DFT results

| crystal | symmetry | method | dominant Raman peak position (shifts > 50 cm⁻¹) [cm-1] | Raman scattering efficiency of the strongest peak above 50 cm⁻¹ [10⁻⁹ per cm and steradian] | total Raman dS/dΩ (non-LO modes with ω > 50 cm⁻¹) [10⁻⁹ per cm and steradian] | area fraction of the strongest peak in the Raman spectrum [%] | highest Γ-point phonon frequency without LO–TO splitting [cm-1] |
|---|---|---|---|---|---|---|---|
| CsSmGeSe4 | P212121 | r2SCAN+rVV10 | 217 | 2502.4 | 5273.6 | 47 | 306 |